AuCu3Sn4 (space group C2/m) (-1.6% biaxial strain in the (100) plane) was studied in PET-MAD-S 1.6 (machine-learned potential), where its cell volume per atom equals 19.4 Å³/atom.

tetragonal Ni<sub>2</sub>CoCuIn<sub>8</sub> (space group P422, tetragonal) (cell parameters taken from Ni<sub>2</sub>AgCuIn<sub>8</sub>) was studied in r²SCAN, where its theoretical band gap E<sub>g</sub> equals 0.00 eV.

Within r²SCAN, trigonal SrFe<sub>2</sub>Se<sub>6</sub> (space group P-31m, trigonal) is found to have an average DOS within approximately ±0.2 eV of the Fermi level of 0.375 states/eV per atom, a spin polarization near the Fermi level of -38.09 % and a maximum spin magnetic moment on a single atom of 2.692 Bohr magnetons.

Within HSE06+D3, monoclinic Hf<sub>2</sub>TiSe<sub>6</sub> (space group C2/m, monoclinic) (+1% strain applied along the [010] axis) is found to have a cell volume per atom of 24.6 Å³/atom.

In4As3Sb (space group P-4m2) was studied in GGA-PBEsol, where its bulk modulus equals 53 GPa.

monoclinic Co<sub>2</sub>Ag<sub>3</sub>Cu<sub>2</sub> (space group C2/m, monoclinic) was studied in EAM (force field), where its bulk modulus equals 127 GPa.

triclinic NO<sub>2</sub> (space group P-1, triclinic) (at a pressure of 4.5 GPa) was studied in LDA (remark: doubtful), where its hole eff. mass (directional harmonic avg.) equals 1.124 m0.

Within r²SCAN, trigonal Ca<sub>3</sub>Sc<sub>3</sub>Ge<sub>2</sub>TaO<sub>14</sub> (space group P321, trigonal) (cell parameters taken from Ca<sub>3</sub>Sc<sub>3</sub>Si<sub>2</sub>TaO<sub>14</sub>) is found to have a conduction-band effective mass of 0.64 m0.

Within r²SCAN, trigonal HgHfN<sub>2</sub> (space group P3m1, trigonal) (remark: doubtful: two programs disagree under PBEsol) is found to have a heat of formation of -0.64 eV/atom.

Within r²SCAN, orthorhombic Co<sub>5</sub>Ni<sub>7</sub> (space group Cmmm, orthorhombic) is found to have a length of lattice vector a of 4.907 Å, a unit-cell edge length b of 14.74 Å, a c lattice constant of 3.512 Å, a crystal density of 9.224 g/cm^3 and an average distance from each atom to its closest neighbor of 2.444 Å.

monoclinic ordered Sn<sub>0.25</sub>Ge<sub>0.75</sub>P (space group C2/m, monoclinic) was studied in r2SCAN+D3(BJ), where its length of lattice vector a equals 12.81 Å, its unit-cell edge length b equals 7.392 Å, its c lattice constant equals 8.835 Å, its crystal density equals 4.183 g/cm^3, its average distance from each atom to its closest neighbor equals 2.360 Å and its conventional unit cell angle β equals 119.1 degrees.

Within LDA, CO<sub>2</sub> phase I is found to have a softest optical mode frequency at q = 0 (negative if unstable) of 85.18 cm-1.